Simulation summary

Formula; Case; Theory; Effective coordination number of Eu; Mean bond length of Eu [Å]; Effective coordination number of Hf; Mean bond length of Hf [Å]; Effective coordination number of Zr; Mean bond length of Zr [Å]
Eu-doped monoclinic Hf0.5Zr0.5O2 (P21/c) with Eu on 12.5% of cation sites and charge-compensating vacancies on 3.12% of O sites; relaxed lattice parameters and positions (zero stress), one Hf14Zr14Eu4O62 SQS, no configurational averaging; r2SCAN+rVV10; 6.7; 2.321; 6.5; 2.120; 6.5; 2.138